Simulation summary

1. Ru(0001), with a quarter layer of O in hcp hollows (2×2), surface Ru atom (bonded to O and 9 Ru, and to C of the adsorbate; 1.1 Å below the adsorbate-free surface's top heavy atom; one of 2 alike) beside intact adsorbed CH3, coverage 0.99 per nm²: r²SCAN on r²SCAN+rVV10 geometries ground-state Bader charge of Ru 0.30 e, Q$_{Bader}$ of Ru (final state, incl. core-hole charge) -0.01 e
2. clean (110) surface of RuAl, surface Ru atom (bonded to 6 Al and 4 Ru, and to 2 C and Co of the adsorbate; 0.1 Å above the adsorbate-free surface's top heavy atom) beside reacted dicobalt hexacarbonyl tert-butylacetylene (split into C10H9Co2O4 (on Al and Ru), 2 × CO (on Ru) and H (on Ru)), adsorbed at a surface density of 1.00 × 10¹⁴ per cm²: r²SCAN on r²SCAN+rVV10 geometries (remark: other products may be lower) ground-state Bader charge of Ru -1.11 e, Q$_{Bader}$ of Ru (final state, incl. core-hole charge) -1.10 e